ZrSiC2 (R3m), point defect B_C (next to 1 Si), (0001) biaxial strain ε_∥ = +3.6% (ordered-cell indexing), 1 of 14 sublattice sites
functional: PBEsol
computed largest gap near E_F: 0.822 eV
computed occupied-unoccupied gap: 0.000 eV